Computed values

Compound, Space group, Functional, Result
Rb₃SiH₇, P4/mbm, DFT (r2SCAN), hole mass (in the ab plane) 1.4 m_e; hole mass (along c) 0.96 m_e
BaLaGa, P4/nmm, r2SCAN+rVV10, states at the Fermi level per eV per atom of its element (Ba 5d) 0.65; states at the Fermi level per eV per atom of its element (La 5d) 0.83; states at the Fermi level per eV per atom of its element (La 4f) 0.11; states at the Fermi level per eV per atom of its element (Ga 4s) 0.024; states at the Fermi level per eV per atom of its element (Ga 4p) 0.56
MgN₂Cl₂, C2/m, r2SCAN+rVV10, mean Bader basin volume (Mg) 5.4 Å³; mean Bader basin volume (N) 18.5 Å³; mean Bader basin volume (Cl) 30.8 Å³
C₂₆H₂₄N₆O₈, P1̄, r2SCAN+rVV10, mean Bader charge (C) 0.29 e; mean Bader charge (H) 0.17 e; mean Bader charge (O) -0.89 e; mean Bader charge (N) -0.75 e
Ti₄NiZn, P4/mmm, DFT (r2SCAN), elastic constant (C11) 221 GPa; elastic constant (C12) 76.9 GPa; elastic constant (C13) 117 GPa; elastic constant (C33) 154 GPa; elastic constant (C44) 88.4 GPa; elastic constant (C66) 59.2 GPa
EuCu(CO₃)₂, C2/c, r2SCAN+U, states at the Fermi level per eV per atom of its element (Eu 5d) 0.032; states at the Fermi level per eV per atom of its element (Eu 4f) 3.55; states at the Fermi level per eV per atom of its element (Cu 3d) 2.12; states at the Fermi level per eV per atom of its element (C 2p) 0.021; states at the Fermi level per eV per atom of its element (O 2p) 0.14
KLiNbBr₆, C2/c, r2SCAN+rVV10, nearest neighbours (Nb–Br) 2.57 Å; nearest neighbours (Li–Br) 2.65 Å; nearest neighbours (K–Br) 3.20 Å
cotunnite-type SnCl2, Pnma, r2SCAN+rVV10 shifted to the HSE06 gap, refractive index at long wavelengths 2.20; electronic permittivity 4.85; refractive index at 589 nm 2.30; birefringence at long wavelengths 0.093; birefringence at 589 nm 0.104; Abbe number 18
Li₂UF₆, P3̄1m, r2SCAN+U, nearest neighbours (Li–F) 2.00 Å; nearest neighbours (U–F) 2.20 Å
Cd₂ScSbO₆, R3, DFT (r2SCAN), "electrons per atom (filled shells, Cd 4d) 9.9; band centre from the valence band top (filled shells, Cd 4d) -6.36 eV; electrons per atom (filled shells, Sc 3d) 1.2; band centre from the valence band top (filled shells, Sc 3d) -2.83 eV; electrons per atom (filled shells, Sb 5s) 0.7; band centre from the valence band top (filled shells, Sb 5s) -7.73 eV"
AlTaO₄, P2₁/c, DFT (r2SCAN), electron mass (along c) 0.40 m_e; electron mass (along b) 0.87 m_e
YAg₆Al₆, Immm, DFT (r2SCAN), states at the Fermi level 0.25 per eV per atom